Calculated properties

Calculations on a sheet of TiVCr2O4Cl4 with MACE-MPA-0 (machine-learned potential) yield an energy of mixing from VCrO2Cl2 and TiCrO2Cl2 as such sheets of -36.87 meV/atom.